| crystal | symmetry | lab value | method | remark | result |
|---|---|---|---|---|---|
| NaNi₃O₆ | C2/m, monoclinic | - | r²SCAN+U | - | maximum local magnetic moment 2.04 Bohr magnetons; magnetization 0.30 T |
| Mn₃O₈ | P3̄, trigonal | - | r²SCAN+U | - | maximum local magnetic moment 3.17 Bohr magnetons; magnetization 0.40 T; absolute spin polarisation at the Fermi level 100 %; energy change from FM to the most stable non-FM ordering 6 meV per magnetic atom |
| NaMnCd3P3 | Pm | - | r²SCAN+rVV10 | - | maximum local magnetic moment 3.99 Bohr magnetons; magnetization 0.00 T; energy change from FM to the most stable non-FM ordering -250 meV per magnetic atom |
| Cr₂CuS₄ | P2/m, monoclinic | Cr2CuS4 (spinel, Fd-3m): saturation moment per atom 0.71 μB (approximate value) | DFT-PBE | - | maximum local magnetic moment 2.35 Bohr magnetons; magnetization 0.00 T; absolute spin polarisation at the Fermi level 0.0 %; energy change from FM to the most stable non-FM ordering -111 meV per magnetic atom |
| Ba₄CuO₈Ru | C2/m, monoclinic | - | DFT-r2SCAN | - | maximum local magnetic moment 1.45 Bohr magnetons; magnetization 0.00 T; absolute spin polarisation at the Fermi level 0.0 %; energy change from FM to the most stable non-FM ordering -63 meV per magnetic atom |
| CeCoSiH | P4/nmm | - | DFT-r2SCAN | - | maximum local magnetic moment 0.74 Bohr magnetons; magnetization 0.01 T; absolute spin polarisation at the Fermi level 2 % |
| EuMgMo₂N₄ | P3̄m1, trigonal | - | DFT-r2SCAN | the magnetic order is undecided | maximum local magnetic moment 6.59 Bohr magnetons; magnetization 0.94 T; absolute spin polarisation at the Fermi level 84 %; energy change from FM to the most stable non-FM ordering 0.0 meV per magnetic atom |
| CuFe₂Na₃O₆ | P3̄m1, trigonal | - | r²SCAN+U | the magnetic order is undecided | maximum local magnetic moment 4.02 Bohr magnetons; magnetization 0.00 T; energy change from FM to the most stable non-FM ordering -2 meV per magnetic atom |
| Ca2Fe2O5 | Pmn21 | Ca2Fe2O5 (Pnma): ordered moment 4.5 μB (for Fe, 4.2 K) | r²SCAN+U | - | maximum local magnetic moment 3.73 Bohr magnetons; magnetization 0.00 T; energy change from FM to the most stable non-FM ordering -265 meV per magnetic atom |
| Fe₄Rh | I4/m, tetragonal | Fe0.8Rh0.2 (alloy): saturation moment per atom 2.42 μB | DFT-r2SCAN | - | maximum local magnetic moment 2.96 Bohr magnetons; magnetization 2.29 T; absolute spin polarisation at the Fermi level 40 %; energy change from FM to the most stable non-FM ordering 120 meV per magnetic atom |
| MnU2O6 | Immm | - | r²SCAN+U | - | maximum local magnetic moment 4.36 Bohr magnetons; magnetization 0.00 T; energy change from FM to the most stable non-FM ordering -2 meV per magnetic atom |
| Cl₆FeMn₂ | P4₂/mnm, tetragonal | - | PBE+U | - | maximum local magnetic moment 4.50 Bohr magnetons; magnetization 0.00 T; energy change from FM to the most stable non-FM ordering -26 meV per magnetic atom |